compound  functional  lowest optical phonon frequency at Γ (imaginary shown as negative) [1/cm]
CuAl2-type AgIn2  r2SCAN  45.71